When CrO2 (P42/mnm) is measured, the saturation magnetisation is 0.647 T (298 K). r2SCAN+U gives CrO2 (space group Cmcm) a largest local moment of 2.39 Bohr magnetons, a magnetic polarization J of 0.00 T and an energy of the lowest non-ferromagnetic order relative to the ferromagnetic state of -4 meV per magnetic atom.

r²SCAN gives lithium superoxide (space group R$\bar{3}$m) (remark: the magnetic order is undecided) a largest local moment of 0.32 Bohr magnetons, a magnetic polarization J of 0.00 T, a magnitude of the spin polarization at the Fermi level of 0.00 % and an energy of the lowest non-ferromagnetic order relative to the ferromagnetic state of -2 meV per magnetic atom.

r²SCAN predicts that Ba2Fe4OS5 (space group P21) has a largest local moment of 3.11 Bohr magnetons, a magnetic polarization J of 0.00 T and an energy of the lowest non-ferromagnetic order relative to the ferromagnetic state of -156.6 meV per magnetic atom.

r²SCAN predicts that NaBa$_2$Ge$_2$ (space group P4/mbm) (remark: the magnetic order is undecided) has a largest local moment of 0.06 Bohr magnetons, a magnetic polarization J of 0.02 T and a magnitude of the spin polarization at the Fermi level of 11 %.